Computed values

| Crystal | Space group | Method | Colour parameter L* | Color coordinate a* | b* value | C*_ab |
|---|---|---|---|---|---|---|
| Ca3Pd2Pt | P4/mmm | r2SCAN | 86 | 1 | 15 | 15 |
| AgInSc | P63/mmc, #194 | r2SCAN | 75 | 6 | 6 | 9 |
| AsBiC2Zr4 | P-6m2, #187 | r2SCAN | 78 | -1 | 15 | 15 |
| Sc6Si2TeSe3 | C2/m | r2SCAN | 67 | 4 | 2 | 4 |